* CrPd$_5$Cu$_2$ (space group #139), with the lattice vectors of CrNi$_5$Cu$_2$: BEEF-vdW density of states within about 0.2 eV of the Fermi level 0.671 states/eV per atom, spin polarisation near the Fermi level 36.61 %, largest spin moment on one atom 2.342 μB
* Au$_3$Cd (space group #139), uniaxial strain ε = -1% along [110]: LDA density of states within about 0.2 eV of the Fermi level 0.298 states/eV per atom, mean Fermi velocity 12.72 10⁵ m/s, energy relative to the unstrained cell 0.759 meV/atom, uniaxial stress, positive in tension -1.469 GPa
* YCo$_2$Si$_2$ (space group #139), pressure: 5 GPa: r2SCAN+rVV10 density of states within about 0.2 eV of the Fermi level 0.449 states/eV per atom
* SrIr$_2$B$_2$ (space group #70), +4.5% biaxial strain parallel to (001), zero out-of-plane strain: r2SCAN density of states within about 0.2 eV of the Fermi level 0.192 states/eV per atom, mean in-plane stress, positive in tension 14.53 GPa
* CoRuAl (space group #156): LDA density of states within about 0.2 eV of the Fermi level 1.014 states/eV per atom, spin polarisation near the Fermi level -28.82 %, largest spin moment on one atom 1.558 μB
* Ti$_2$CuAl (space group #47), biaxially strained by +1.5% in the (001) plane: r2SCAN density of states within about 0.2 eV of the Fermi level 0.756 states/eV per atom, energy relative to the unstrained cell 4.673 meV/atom, mean in-plane stress, positive in tension 3.499 GPa
* BaCoGa$_6$ (space group #123): HSE06 density of states within about 0.2 eV of the Fermi level 0.280 states/eV per atom
* MgAu2Ga (space group Fm-3m): PBEsol density of states within about 0.2 eV of the Fermi level 0.282 states/eV per atom, mean Fermi velocity 11.20 10⁵ m/s
* Mg$_3$Y$_4$Sn (space group #166): HSE06 density of states within about 0.2 eV of the Fermi level 0.527 states/eV per atom
* Sr$_2$CoAl (space group #160): MS2 density of states within about 0.2 eV of the Fermi level 0.868 states/eV per atom, mean Fermi velocity 2.994 10⁵ m/s
* SnHgS$_2$ (space group #166), pressure: 1.5 GPa: WC density of states within about 0.2 eV of the Fermi level 0.366 states/eV per atom, mean Fermi velocity 5.858 10⁵ m/s
* W$_2$Ru$_3$Ni (space group #8), biaxially strained by -2.4% in the (100) plane: optPBE-vdW density of states within about 0.2 eV of the Fermi level 1.049 states/eV per atom, energy relative to the unstrained cell 17.59 meV/atom, mean in-plane stress, positive in tension -7.454 GPa
* Co$_4$Au$_5$In (space group #123): PBEsol density of states within about 0.2 eV of the Fermi level 1.183 states/eV per atom, spin polarisation near the Fermi level -71.17 %, largest spin moment on one atom 1.703 μB
* Au4AgIn (space group Cmmm): r2SCAN density of states within about 0.2 eV of the Fermi level 0.287 states/eV per atom
* Hf$_8$Cr (space group #139), with the lattice vectors of Nb$_8$Cr: mBEEF density of states within about 0.2 eV of the Fermi level 1.316 states/eV per atom
* Ni$_3$CuIn$_2$ (space group #156): BEEF-vdW density of states within about 0.2 eV of the Fermi level 0.887 states/eV per atom
* Ti$_3$AuIn$_2$ (space group #123), with the lattice vectors of Sc$_3$AuIn$_2$: PBEsol density of states within about 0.2 eV of the Fermi level 1.329 states/eV per atom, spin polarisation near the Fermi level -4.80 %, elastic constant C11 30.53 GPa, elastic constant C12 -4.88 GPa, elastic constant C13 32.87 GPa, elastic constant C33 51.95 GPa
* Ti$_5$Cu$_3$Co$_2$ (space group #156): r2SCAN density of states within about 0.2 eV of the Fermi level 0.798 states/eV per atom, spin polarisation near the Fermi level -13.41 %, largest spin moment on one atom 1.646 μB
* Ti$_2$TaV$_3$C$_4$ (space group #164), pressure: 4 GPa: r2SCAN+rVV10 density of states within about 0.2 eV of the Fermi level 0.441 states/eV per atom, spin polarisation near the Fermi level 17.34 %, largest spin moment on one atom 0.802 μB
* Ti2TaVN2 (space group P4mm), -1% biaxial strain in the (100) plane: PBEsol density of states within about 0.2 eV of the Fermi level 0.471 states/eV per atom, energy relative to the unstrained cell 3.346 meV/atom, mean in-plane stress, positive in tension -4.336 GPa
* Pd$_6$AuPt (space group #123): HISS+SOC density of states within about 0.2 eV of the Fermi level 0.741 states/eV per atom
* ε-TaN (space group #189), +2.4% shear deformation between [1$\bar{1}$00] and [11$\bar{2}$0]: HSE06 density of states within about 0.2 eV of the Fermi level 0.065 states/eV per atom
* TiRhAgAl (space group #119): vdW-DF-cx density of states within about 0.2 eV of the Fermi level 0.842 states/eV per atom, mean Fermi velocity 2.515 10⁵ m/s
* AgCo$_4$Ni$_3$ (space group #156), biaxially strained by -1.5% in the (0001) plane: PBEsol density of states within about 0.2 eV of the Fermi level 1.014 states/eV per atom, spin polarisation near the Fermi level -66.80 %, largest spin moment on one atom 1.712 μB, energy relative to the unstrained cell 7.788 meV/atom, mean in-plane stress, positive in tension -7.708 GPa
* MgSc$_2$Ir (space group #123), +1% biaxial strain parallel to (110), zero out-of-plane strain: LDA (VWN) density of states within about 0.2 eV of the Fermi level 0.668 states/eV per atom, mean Fermi velocity 3.683 10⁵ m/s
* Mn$_2$Ga$_2$Se$_5$ (space group #164): r2SCAN+rVV10 (remark: not the ground state) density of states within about 0.2 eV of the Fermi level 0.057 states/eV per atom, shear modulus (Hill average) 21.79 GPa, Young's modulus (Hill average) 55.63 GPa, elastic constant C11 95.67 GPa, elastic constant C12 37.07 GPa, elastic constant C13 17.42 GPa
* Pt$_2$Ni$_3$Pb$_4$ (space group #156), pressure: 3 GPa: mBEEF density of states within about 0.2 eV of the Fermi level 0.485 states/eV per atom
* Ta2W6NbCo (space group Amm2): r2SCAN+rVV10 density of states within about 0.2 eV of the Fermi level 0.489 states/eV per atom, spin polarisation near the Fermi level 10.46 %, largest spin moment on one atom 1.790 μB
* Hf$_3$TaTi$_4$ (space group #123), with the lattice vectors of Hf$_3$TaMn$_4$: AM05 density of states within about 0.2 eV of the Fermi level 1.374 states/eV per atom
* V2Re7 (space group P-3m1), -0.8% biaxial strain in the (0001) plane: r2SCAN density of states within about 0.2 eV of the Fermi level 0.745 states/eV per atom, energy relative to the unstrained cell 3.554 meV/atom, mean in-plane stress, positive in tension -5.122 GPa
* Ti$_3$Al$_2$Cu (space group #164): PBEsol density of states within about 0.2 eV of the Fermi level 0.867 states/eV per atom
* RhCuAl$_2$ (space group #123): LDA density of states within about 0.2 eV of the Fermi level 0.283 states/eV per atom, mean Fermi velocity 7.468 10⁵ m/s